r²SCAN+rVV10 gives Pmn21 WTe2(001) on R-3m LaSb5O12(10-11) a shortest distance across of 1.91 Å and an interface dipole of -2.13 eV.
r²SCAN+rVV10 gives the Fm-3m Ag (100)/R-3m ScAlCO (10-11) interface a shortest distance across of 2.24 Å and an interface dipole of 1.52 eV.
r²SCAN+rVV10 gives the R-3m PtCoO2 (01-12)/Cmce BaB2Se6 (001) interface a shortest distance across of 2.45 Å and an interface dipole of -0.449 eV.
r²SCAN+rVV10 gives Fm-3m Co2MnGe(110) on R-3m CuCrO2(01-12) a shortest distance across of 1.97 Å and an interface dipole of 0.326 eV.
r²SCAN+rVV10 gives P4/nmm BaZrN2(001) on F-43m InP(100) a shortest distance across of 1.72 Å.
r²SCAN+rVV10 predicts that the Fm-3m Cs2PbCl6 (111)/Fd-3m Si (111) interface has a shortest distance across of 2.15 Å.
r²SCAN+rVV10 predicts that the I4/mcm Cr5B3 (001)/R-3m Bi2Te3 (0001) interface has a shortest distance across of 2.54 Å and an interface dipole of 0.0376 eV.
r²SCAN+rVV10 gives P63/mmc Tb(0001) on Ia-3 Pr2O3(110), fit 2 a shortest distance across of 2.13 Å and an interface dipole of 2.23 eV.